DFT results

crystal; space group; system; method; remark; electron effective mass m* [m_e]
SiBr4; P21/c; -; DFT-LDA; -; 0.55
BaCaMg₄P₄; P2/m; +1% biaxial strain in the (100) plane; r²SCAN; -; 0.39
Ba3ZrSn2O9; P4/mmm; -; WC; -; 0.24
CdMgSe2; P3m1; -; optB88-vdW; -; 0.13
Br₃Cl₃Cs₂Sn₂; P4̄m2; -; GGA-PBE; -; 0.17
AlB₃N₄; Imm2; at 4.5 GPa; PBE+D4; doubtful; 0.78
O₅PbW; Pm; -; r²SCAN; -; 0.54
Mg₄SSe₂Te; Cm; -; BLYP; -; 0.20
CdS₂Se₂Zn₃; R3m; -; rVV10; -; 0.10
BaO₆PbZr₂; Amm2; -; GGA-PBEsol; -; 0.62
Ge₃O₆S; Cmcm; at 2 GPa; rSCAN; -; 0.61
B2NP; P-6m2; -; optB88-vdW; -; 0.29